| crystal | symmetry | functional | magnetic moment per atom [μB per atom] |
|---|---|---|---|
| CaV₂O₅ | #59 | B3PW91 | 0.00 |